Calculated properties

## tetragonal LaNi2Ge2 (space group I4/mmm, No. 139), +1% axial strain in the [001] direction
PBEsol results
electronic DOS in a window of about ±0.2 eV centered on the Fermi energy: 0.810 states/eV per atom
energy relative to the unstrained structure: 0.634 meV/atom
uniaxial normal stress (compression negative): 0.995 GPa

## PbSe (space group Fm-3m), on the lattice of PbS
PET-MAD-S 1.6 (machine-learned potential) results
polycrystalline longitudinal elastic wave velocity vl: 3.516 km/s
transverse wave speed cT in a polycrystalline solid: 1.746 km/s
ΘD (elastic): 195.0 K
measured: unstrained PbSe (Fm-3m): longitudinal speed of sound = 3200 m/s (300 K, ultrasonic pulse-echo), transverse speed of sound = 1750 m/s, or 1.75 km/s (300 K, ultrasonic pulse-echo); unstrained PbSe (rock-salt, Fm-3m): Debye temperature = 141 K

## W2C (space group Pbcn)
PBEsol results
volume per atom: 12.3 Å^3/atom

## tetragonal Sr2SnTiO6 (space group I4/m, No. 87), under biaxial strain of -1% in the (100) plane
PBEsol results
theoretical min. direct gap: 3.145 eV

## hexagonal CrNbN2 (space group P-6m2, No. 187), ferromagnetic order
PBEsol results
formation energy from the elements: -0.89 eV per atom

## ordered Ta0.5Nb0.5S2, two-dimensional structure
revPBE results
electronic DOS in a window of about ±0.2 eV centered on the Fermi energy: 0.752 states/eV per atom

## tetragonal ordered Cd0.2Hg0.8S (space group I-4m2, No. 119), +4.5% axial strain in the [110] direction
PBE results
volume per atom: 27.0 Å^3/atom

## cubic CoAl (space group P213, No. 198)
PBEsol results
a-axis lattice constant: 4.545 Å
volumetric mass density: 6.080 g/cc
nearest-neighbor distance averaged over all atoms: 2.360 Å
minimum first-shell coordination distance d_min of Al: 2.360 Å
maximum distance from Al to its first-shell neighbors: 2.811 Å
measured: CoAl (Pm-3m): density = 6.07 g/cm³ (pycnometric)

## Sb2Ge3O9, two-dimensional structure, in-plane uniaxial ε = +0.5%, ⊥ shortest lattice translation
r²SCAN results
average electron effective mass: 5.31 m0

## stannite-type Cu2CdSnTe4, P = 1.5 GPa
PBEsol results
volume per atom: 28.7 Å^3/atom

## hexagonal ordered In0.5Ga0.5Se (space group P-6m2, No. 187)
r2SCAN+D4 results
theoretical Eg: 0.83 eV

## wurtzite GaN (space group P63mc), -0.5% biaxial strain in the (0001) plane
PBEsol results
a-axis lattice constant: 3.166 Å
unit-cell edge length c: 5.196 Å
volumetric mass density: 6.167 g/cc
nearest-neighbor distance averaged over all atoms: 1.939 Å
minimum first-shell coordination distance d_min of Ga: 1.939 Å
maximum distance from Ga to its first-shell neighbors: 1.950 Å
measured: unstrained GaN (P63mc): density = 6.1 g/cm³ (298 K); unstrained GaN (hexagonal, P63mc): a = 3.189, c = 5.182 Å (300 K)

## SnGeSi4N8 (space group R3m)
HSE06@PBE results
theoretical min. direct gap: 3.503 eV

## rhombohedral Li2BiNbO6 (space group R3, No. 146)
PBEsol results
remark: doubtful
harmonic average of the effective mass of holes over crystal directions: 2.354 m0

## monoclinic TaNbO5 (space group Pm, No. 6), under biaxial strain of +2.4% in the (001) plane
PET-OMAD-S (machine-learned potential) results
remark: without LO-TO splitting
highest phonon wavenumber at q = 0 (without LO–TO splitting): 796 cm^-1

## orthorhombic Mn2PtPdNi4 (space group Pmmm, No. 47)
PBE results
formation energy from the elements: -0.18 eV per atom

## trigonal GeBi3SbTe7 (space group P3m1, No. 156)
rVV10 results
harmonic average of the effective mass of holes over crystal directions: 0.087 m0
polycrystalline shear modulus in the Voigt-Reuss-Hill approximation: 21.94 GPa
E_VRH: 54.71 GPa
stiffness matrix element C11: 72.04 GPa
stiffness matrix element C12: 18.06 GPa

## rhombohedral RhNi (space group R-3m, No. 166)
revTPSS results
net spin moment: 0.59 Bohr magnetons per atom

## orthorhombic ordered Zr0.5Ti0.5Ge (space group Amm2, No. 38), -0.75% axial strain in the [100] direction
AM05 results
electronic DOS in a window of about ±0.2 eV centered on the Fermi energy: 0.462 states/eV per atom

## orthorhombic SiO2 (space group Fddd, No. 70), under biaxial strain of -0.5% in the (001) plane
non-SCC DFTB (tight binding) results
energy relative to the unstrained structure: 0.278 meV/atom
⟨σ∥⟩ (tension positive): -0.681 GPa

## rhombohedral BaB2ZrO6 (space group R-3, No. 148)
HSEsol results
theoretical min. direct gap: 6.107 eV

## rhombohedral InBGaAl2P5 (space group R3m, No. 160)
HSEsol results
theoretical min. direct gap: 0.882 eV

## Li6CuCl8 (space group Fm-3m)
MACE-MPA-0 (machine-learned potential) results
lowest zone-center optical phonon frequency (negative if imaginary): 61.94 cm^-1

## Bi2AsPO8 (space group C2)
PBE results
remark: doubtful
harmonic average of the effective mass of holes over crystal directions: 1.570 m0